r2SCAN run on Ho1 Pd3 S4 (Pm-3n) finished: D_calc = 6.89 g/cm³, formation energy ΔE_cp relative to the most competing phases = 9 meV per atom, DOS at E_F = 0.42 per eV per atom
r2SCAN run on Co1 Sc2 Sn6 (Cmmm) finished: D_calc = 7.13 g/cm³, formation energy ΔE_cp relative to the most competing phases = 28 meV per atom, cohesion energy = 3.88 eV/atom, DOS at E_F = 0.43 per eV per atom
r2SCAN run on Na15Pb4 (I-43d) finished: D_calc = 3.39 g/cm³, formation energy ΔE_cp relative to the most competing phases = -22 meV per atom, cohesion energy = 1.66 eV/atom, DOS at E_F = 0.45 per eV per atom
r2SCAN run on Bi1 S6 Y3 (P21/m) finished: D_calc = 4.62 g/cm³, formation energy ΔE_cp relative to the most competing phases = 24 meV per atom, cohesion energy = 5.12 eV/atom
r²SCAN+U run on Cr1 Nb1 O6 Ti1 (P42nm) finished: D_calc = 4.97 g/cm³, formation energy ΔE_cp relative to the most competing phases = 7 meV per atom
r²SCAN+rVV10 run on Y3ScO (Pm-3m) finished: D_calc = 4.69 g/cm³, formation energy ΔE_cp relative to the most competing phases = 87 meV per atom, cohesion energy = 5.24 eV/atom, DOS at E_F = 0.87 per eV per atom
r²SCAN+rVV10 run on As7 Bi8 Rh1 S24 (P1) finished: D_calc = 5.43 g/cm³, formation energy ΔE_cp relative to the most competing phases = 72 meV per atom, cohesion energy = 3.31 eV/atom
r²SCAN+rVV10 run on Mg3TeO6 (R-3) finished: D_calc = 4.53 g/cm³, formation energy ΔE_cp relative to the most competing phases = -47 meV per atom, cohesion energy = 4.90 eV/atom [measured: density = 4.45 g/cm³ (single crystal, X-ray density, X-ray diffraction)]
r²SCAN+rVV10 run on F8 Pb1 Sr3 (I4/mmm) finished: D_calc = 5.30 g/cm³, formation energy ΔE_cp relative to the most competing phases = 2 meV per atom, cohesion energy = 5.19 eV/atom
r2SCAN run on Au8 Cu4 Sr1 (I4/mmm) finished: D_calc = 14.40 g/cm³, formation energy ΔE_cp relative to the most competing phases = 5 meV per atom, cohesion energy = 3.69 eV/atom, DOS at E_F = 0.25 per eV per atom
r2SCAN run on Ca7 O88 Ta32 V1 (P312) finished: D_calc = 7.62 g/cm³, formation energy ΔE_cp relative to the most competing phases = 9 meV per atom, cohesion energy = 7.28 eV/atom
r2SCAN run on MoMn8Ni9Al18 (C2/m) finished: D_calc = 5.57 g/cm³, formation energy ΔE_cp relative to the most competing phases = 18 meV per atom, cohesion energy = 4.32 eV/atom, DOS at E_F = 0.41 per eV per atom
r2SCAN run on beta′-molybdic anhydride finished: D_calc = 4.46 g/cm³, formation energy ΔE_cp relative to the most competing phases = -33 meV per atom, cohesion energy = 5.61 eV/atom [measured: MoO3 (Pnma): density = 4.7 g/cm³ (given as relative density); MoO3 (rhombic, Pnma): cohesive energy = 5.5367 eV per atom (0 K)]
r²SCAN+rVV10 run on As4Te3Se3 (Cm) finished: D_calc = 5.88 g/cm³, formation energy ΔE_cp relative to the most competing phases = 12 meV per atom, cohesion energy = 2.85 eV/atom
r2SCAN run on GdCo2B2 (I4/mmm) finished: D_calc = 8.21 g/cm³, formation energy ΔE_cp relative to the most competing phases = -65 meV per atom, cohesion energy = 5.66 eV/atom, DOS at E_F = 0.33 per eV per atom
r2SCAN run on Ni2 P2 Tm1 (I4/mmm) finished: D_calc = 8.53 g/cm³, DOS at E_F = 0.28 per eV per atom